Computed values

La$_2$GaAlO$_6$ (space group I4/m, tetragonal), (100) facet, 8.1-Å-thick slab by DFT-PBEsol → mean distance to the nearest neighbour 1.973 Å, distance between the film's outermost nuclei 7.425 Å, shortest distance between two atoms 1.817 Å